Calculated properties

| Formula | Space group | Theory | Result |
|---|---|---|---|
| NaH2PO2 | C2/m, No. 12 | r2SCAN+rVV10 | valence-band density-of-states effective mass 6.4 mₑ; NV (300 K) 4e+20 per cm³; energy separation between the two highest valence bands 0.13 eV |
| GdPSeS3 | P21/m, No. 11 | r2SCAN+rVV10 | valence-band density-of-states effective mass 0.95 mₑ; NV (300 K) 2.3e+19 per cm³; energy offset ΔE to the next same-spin valence band 0.49 eV |
| TaNaOCl4 | C2, No. 5 | r2SCAN+rVV10 | valence-band density-of-states effective mass 12 mₑ; NV (300 K) 1e+21 per cm³; energy separation between the two highest valence bands 0.06 eV |
| TiBrCl | Pmn21, No. 31 | r2SCAN+U+rVV10 | valence-band density-of-states effective mass 19 mₑ; NV (300 K) 2e+21 per cm³; energy offset ΔE to the next same-spin valence band 0.00 eV |
| YSeBr | Pmmn, No. 59 | r2SCAN+rVV10 | valence-band density-of-states effective mass 1.9 mₑ; NV (300 K) 6.4e+19 per cm³; energy separation between the two highest valence bands 0.03 eV |
| CsC3N3Se3 | C2/c | r2SCAN+rVV10 | valence-band density-of-states effective mass 6.9 mₑ; NV (300 K) 4.5e+20 per cm³; energy separation between the two highest valence bands 0.00 eV |
| ZrSnSe4 | Imm2 | r2SCAN+rVV10 | valence-band density-of-states effective mass 1.2 mₑ; NV (300 K) 3.2e+19 per cm³; energy separation between the two highest valence bands 0.51 eV |
| IrSBr | Pmmn | r2SCAN+rVV10 | valence-band density-of-states effective mass 0.43 mₑ; NV (300 K) 7e+18 per cm³; energy separation between the two highest valence bands 0.78 eV |